DFT results

At the r2SCAN level, orthorhombic Fe3SiV4 (space group Fmm2) (spin polarization neglected) shows a density of 6.80 g/cm³, a cohesive energy of 4.57 eV/atom and a states at Fermi level of 0.743 per eV per atom.

According to r2SCAN, triclinic Ba3HfSe5 (space group P-1) has a density of 5.71 g/cm³, an energy above competing phases of 15 meV/atom and a cohesive energy of 4.92 eV/atom.

According to r²SCAN+U+rVV10, Y2CoSnO6 (space group P21/m) has a density of 6.30 g/cm³ and an energy above competing phases of 37 meV/atom.

At the r²SCAN+rVV10 level, tetragonal MgSe (space group P4/nmm) shows a density of 3.61 g/cm³ and a cohesive energy of 3.58 eV/atom. Measurements on MgSe (phase not stated) find a cohesive energy of 662 kJ/mol, or 3.43 eV per atom (heats of formation). Measurements on MgSe (rock salt, Fm-3m) find a density of 4.2 g/cm³.